Calculated properties

[r²SCAN] EuCoO2 (europium cobalt oxide) in P4/mmm, no. 123: density = 8.21 g/cm³, energy above competing phases = 147 meV/atom, cohesive energy = 5.28 eV/atom, states at Fermi level = 1.08 per eV per atom
[r²SCAN] CuFe2InTe4 (copper iron indium telluride) in I-42m, no. 121: density = 5.70 g/cm³, energy above competing phases = 82 meV/atom, cohesive energy = 3.26 eV/atom